First-principles data

| crystal | symmetry | method | result |
|---|---|---|---|
| TmHfF7 | P21 | r2SCAN | principal EFG component Vzz at the Hf site -5.25 ×10²¹ V/m²; ηQ(Hf) 0.87; modulus of the hafnium nuclear quadrupole coupling e²Qq/h 428 MHz; highest NQR transition frequency for Hf 84.2 MHz |
| La2SnSi2 | P4/mbm | r2SCAN | reflectance at a wavelength of 450 nm 53 %; reflectance at a wavelength of 550 nm 54 %; reflectance at a wavelength of 633 nm 52 %; reflectance at a wavelength of 650 nm 53 % |